Calculated properties

Sb$_4$Se$_3$SI$_4$ (Pm) was studied in PBE+D3, where its ΔE$_f$ equals -0.5 eV atom⁻¹.